Calculated properties

With r2SCAN meta-GGA, we obtain for Sr3Pd7Al2 (space group R-3m, #166) a rigidity modulus of 36.6 GPa, a Young's modulus of 96.7 GPa, a Poisson's ratio ν of 0.32, a density of 7.53 g/cm^3, a modulus of hydrostatic compression of 90.6 GPa and a universal elastic anisotropy index of 0.37. Calculations on Cu4AgIn (space group F-43m, #216) with r2SCAN meta-GGA yield a rigidity modulus of 33.5 GPa, a Young's modulus of 92.1 GPa, a Poisson's ratio ν of 0.38, a density of 9.38 g/cm^3, a modulus of hydrostatic compression of 124 GPa and a universal elastic anisotropy index of 0.33. With r2SCAN+rVV10, we obtain for Y4AuTe2S (space group P2/m) a rigidity modulus of 35.6 GPa, a Young's modulus of 91.3 GPa, a Poisson's ratio ν of 0.28, a density of 6.62 g/cm^3, a modulus of hydrostatic compression of 70.5 GPa and a universal elastic anisotropy index of 1.4. Calculations on La2Mg2Sb3 (space group C2/m, #12) with r2SCAN+rVV10 yield a rigidity modulus of 27.3 GPa, a Young's modulus of 69.6 GPa, a Poisson's ratio ν of 0.28, a density of 5.54 g/cm^3, a modulus of hydrostatic compression of 51.7 GPa and a universal elastic anisotropy index of 0.29. Calculations on Pt2AuSn6 (space group P-31m, #162) with r2SCAN meta-GGA yield a rigidity modulus of 14.5 GPa, a Young's modulus of 41.0 GPa, a Poisson's ratio ν of 0.41, a density of 9.59 g/cm^3, a modulus of hydrostatic compression of 79.4 GPa and a universal elastic anisotropy index of 6.8. Calculations on Pd12In3Bi (space group P4/mmm) with r2SCAN meta-GGA yield a rigidity modulus of 41.2 GPa, a Young's modulus of 114 GPa, a Poisson's ratio ν of 0.38, a density of 11.7 g/cm^3, a modulus of hydrostatic compression of 156 GPa and a universal elastic anisotropy index of 1.9. Calculations on zinc tin arsenide (space group P-4m2, #115) with r2SCAN+rVV10 yield a rigidity modulus of 35.8 GPa, a Young's modulus of 90.9 GPa, a Poisson's ratio ν of 0.27, a density of 5.56 g/cm^3, a modulus of hydrostatic compression of 65.6 GPa and a universal elastic anisotropy index of 0.61. In experiments on ZnSnAs2 (I-42d), the Young's modulus is 98 GPa. In experiments on ZnSnAs2 (chalcopyrite, I-42d), the density is 5.53 g/cm³ (pycnometric). With r2SCAN meta-GGA, we obtain for TiIrPd (space group Cmcm) a rigidity modulus of 79.1 GPa, a Young's modulus of 213 GPa, a Poisson's ratio ν of 0.35, a density of 13 g/cm^3, a modulus of hydrostatic compression of 232 GPa and a universal elastic anisotropy index of 1.0. With r2SCAN meta-GGA, we obtain for Rh4GaSi3 (space group R3, #146) a rigidity modulus of 77.4 GPa, a Young's modulus of 205 GPa, a Poisson's ratio ν of 0.32, a density of 8.89 g/cm^3, a modulus of hydrostatic compression of 192 GPa and a universal elastic anisotropy index of 0.17. With r2SCAN+rVV10, we obtain for SrSnOSe (space group Pnma, #62) a rigidity modulus of 14.4 GPa, a Young's modulus of 37.4 GPa, a Poisson's ratio ν of 0.30, a density of 5.21 g/cm^3, a modulus of hydrostatic compression of 21.3 GPa and a universal elastic anisotropy index of 3.4. With r2SCAN+rVV10, we obtain for La5GaTe8 (space group I-4, #82) a rigidity modulus of 25.4 GPa, a Young's modulus of 65.3 GPa, a Poisson's ratio ν of 0.28, a density of 6.57 g/cm^3, a modulus of hydrostatic compression of 50.3 GPa and a universal elastic anisotropy index of 0.42. With r2SCAN meta-GGA, we obtain for ZrCoAs2 (space group P4/nmm, #129) a rigidity modulus of 70.4 GPa, a Young's modulus of 181 GPa, a Poisson's ratio ν of 0.28, a density of 7.66 g/cm^3, a modulus of hydrostatic compression of 138 GPa and a universal elastic anisotropy index of 0.08. Calculations on SrPb2Br6·5H2O (space group C2/c, #15) with r2SCAN meta-GGA yield a rigidity modulus of 9.8 GPa, a Young's modulus of 25.7 GPa, a Poisson's ratio ν of 0.31, a density of 4.45 g/cm^3, a modulus of hydrostatic compression of 21.8 GPa and a universal elastic anisotropy index of 0.43. Calculations on CaFeOSe (space group Cmc21) with r2SCAN meta-GGA yield a rigidity modulus of 31.1 GPa, a Young's modulus of 80.5 GPa, a Poisson's ratio ν of 0.29, a density of 4.22 g/cm^3, a modulus of hydrostatic compression of 63.8 GPa and a universal elastic anisotropy index of 0.79. Calculations on Ba2Ag3Au (space group Fmmm) with r2SCAN meta-GGA yield a rigidity modulus of 16.9 GPa, a Young's modulus of 44.4 GPa, a Poisson's ratio ν of 0.32, a density of 7.50 g/cm^3, a modulus of hydrostatic compression of 37.6 GPa and a universal elastic anisotropy index of 0.36. With r2SCAN meta-GGA, we obtain for BaAgF5 (space group P-1, #2) a rigidity modulus of 11.8 GPa, a Young's modulus of 31.9 GPa, a Poisson's ratio ν of 0.35, a density of 5.30 g/cm^3, a modulus of hydrostatic compression of 34.2 GPa and a universal elastic anisotropy index of 7.5. Calculations on SrCa3Mn2O8 (space group P4mm, #99) with r2SCAN+U yield a rigidity modulus of 94.1 GPa, a Young's modulus of 234 GPa, a Poisson's ratio ν of 0.24, a density of 4.47 g/cm^3, a modulus of hydrostatic compression of 152 GPa and a universal elastic anisotropy index of 0.06. With r2SCAN meta-GGA, we obtain for hexagonal Ba3YIr2O9 a rigidity modulus of 46.6 GPa, a Young's modulus of 125 GPa, a Poisson's ratio ν of 0.34, a density of 7.84 g/cm^3, a modulus of hydrostatic compression of 133 GPa and a universal elastic anisotropy index of 0.38. With r2SCAN meta-GGA, we obtain for VMn2Ni9 (space group P4/mmm, #123) a rigidity modulus of 103 GPa, a Young's modulus of 263 GPa, a Poisson's ratio ν of 0.28, a density of 8.59 g/cm^3, a modulus of hydrostatic compression of 201 GPa and a universal elastic anisotropy index of 0.97. Calculations on CaP2 (space group P21/c, #14) with r2SCAN meta-GGA yield a rigidity modulus of 27.0 GPa, a Young's modulus of 64.8 GPa, a Poisson's ratio ν of 0.20, a density of 2.56 g/cm^3, a modulus of hydrostatic compression of 33.3 GPa and a universal elastic anisotropy index of 0.54. Calculations on Ba3Hf2TiO9 (space group P-3m1, #164) with r2SCAN meta-GGA yield a rigidity modulus of 110 GPa, a Young's modulus of 273 GPa, a Poisson's ratio ν of 0.24, a density of 7.64 g/cm^3, a modulus of hydrostatic compression of 174 GPa and a universal elastic anisotropy index of 0.01. Calculations on La2Ni6Al (space group P-3m1, #164) with r2SCAN meta-GGA yield a rigidity modulus of 41.1 GPa, a Young's modulus of 109 GPa, a Poisson's ratio ν of 0.33, a density of 7.75 g/cm^3, a modulus of hydrostatic compression of 109 GPa and a universal elastic anisotropy index of 0.37. Calculations on triclinic rubidium niobate with r2SCAN meta-GGA yield a rigidity modulus of 21.6 GPa, a Young's modulus of 55.9 GPa, a Poisson's ratio ν of 0.29, a density of 4.30 g/cm^3, a modulus of hydrostatic compression of 39.5 GPa and a universal elastic anisotropy index of 1.5. Calculations on Ba2GaSn6 (space group Fm-3m, #225) with r2SCAN meta-GGA yield a rigidity modulus of 10.3 GPa, a Young's modulus of 27.7 GPa, a Poisson's ratio ν of 0.34, a density of 6.24 g/cm^3, a modulus of hydrostatic compression of 29.6 GPa and a universal elastic anisotropy index of 2.4. Calculations on Nb5W4Mo (space group P4/mmm, #123) with r2SCAN meta-GGA yield a rigidity modulus of 77.8 GPa, a Young's modulus of 211 GPa, a Poisson's ratio ν of 0.35, a density of 12.8 g/cm^3, a modulus of hydrostatic compression of 240 GPa and a universal elastic anisotropy index of 0.53. With r2SCAN meta-GGA, we obtain for Bi2MgSnO6 (space group P21/c, #14) a rigidity modulus of 69.1 GPa, a Young's modulus of 179 GPa, a Poisson's ratio ν of 0.30, a density of 8.55 g/cm^3, a modulus of hydrostatic compression of 146 GPa and a universal elastic anisotropy index of 0.19. With r2SCAN meta-GGA, we obtain for Zn2VIO7 (space group Pc, #7) a rigidity modulus of 32.5 GPa, a Young's modulus of 85.6 GPa, a Poisson's ratio ν of 0.32, a density of 4.90 g/cm^3, a modulus of hydrostatic compression of 77.0 GPa and a universal elastic anisotropy index of 0.34. With r2SCAN+rVV10, we obtain for arsenic nitride (space group Cm, #8) a rigidity modulus of 10.0 GPa, a Young's modulus of 24.7 GPa, a Poisson's ratio ν of 0.24, a density of 3.14 g/cm^3, a modulus of hydrostatic compression of 8.7 GPa and a universal elastic anisotropy index of 17. Calculations on VRh3In2 (space group P4/mmm, #123) with r2SCAN meta-GGA yield a rigidity modulus of 67.9 GPa, a Young's modulus of 182 GPa, a Poisson's ratio ν of 0.34, a density of 10.5 g/cm^3, a modulus of hydrostatic compression of 185 GPa and a universal elastic anisotropy index of 1.0. With r2SCAN meta-GGA, we obtain for SrMgPt (space group Pnma, #62) a rigidity modulus of 27.0 GPa, a Young's modulus of 69.9 GPa, a Poisson's ratio ν of 0.29, a density of 7.07 g/cm^3, a modulus of hydrostatic compression of 56.1 GPa and a universal elastic anisotropy index of 0.51. Calculations on TiMnSi (space group P-62m, #189) with r2SCAN meta-GGA yield a rigidity modulus of 88.8 GPa, a Young's modulus of 215 GPa, a Poisson's ratio ν of 0.21, a density of 5.08 g/cm^3, a modulus of hydrostatic compression of 124 GPa and a universal elastic anisotropy index of 0.56. With r2SCAN meta-GGA, we obtain for Hf3Ni3Bi4 (space group I-43d, #220) a rigidity modulus of 56.7 GPa, a Young's modulus of 147 GPa, a Poisson's ratio ν of 0.29, a density of 12.9 g/cm^3, a modulus of hydrostatic compression of 118 GPa and a universal elastic anisotropy index of 0.10.